Calculated properties

Crystal & Symmetry & Theory & Density of states at the Fermi energy including spin-orbit interaction [per eV per atom] \\
\hline
TlReCl6 & C2/c & r²SCAN+rVV10 & 0.44 \\
Sn2Mg5Ba & #71 & r2SCAN & 0.23 \\